First-principles data

Crystal; Symmetry; Case; Functional; Result
stannite-type Cu2CdSnTe4; -; -0.8% [001] uniaxial strain; r²SCAN; "strain-induced change in total energy 0.228 meV/atom; uniaxial normal stress (compression negative) -0.294 GPa"
MgInGa4S8; F-43m; -1% [111] uniaxial strain; CHGNet 0.3.0 (machine-learned potential); mean atomic volume 20.6 Å³ per atom